- tetragonal Cu3 O4 in P4/m, tetragonal: r2SCAN+U average volume per atom 12 A^3/atom
- tetragonal ordered Ge0.5Si0.5Se2 in I-4, tetragonal: r2SCAN+rVV10 formation enthalpy -0.4 eV/atom
- tetragonal Cu1 Li2 S4 V1 in I-42m, tetragonal: r²SCAN mass per unit volume 2.76 g/cm^3, energy relative to competing phases 57 meV atom⁻¹, E_coh per atom 3.97 eV/atom
- monoclinic Be1 Ca1 O4 Si1 in Cc, monoclinic: r²SCAN bulk modulus K 105 GPa